Calculated properties

Task: estimate the SevenNet-l3i5 (machine-learned potential) result for LaNi3Pb2 in P6/mmm.
Answer: volume 19.7 Å³/atom